Computed values

Within HSE06-D3(BJ)//r²SCAN+rVV10, the etch step (*Si)GeBr3 → *SiBr + GeBr2(g) (GeBr2 leaving) on Si(111):H with one H per top Si (1.15 nm² cell) (remark: r2SCAN+rVV10 missed its lab check on desorption) is found to have a reaction energy (to the separated products) of 1.00 eV and a desorption energy of the gaseous product of 0.54 eV.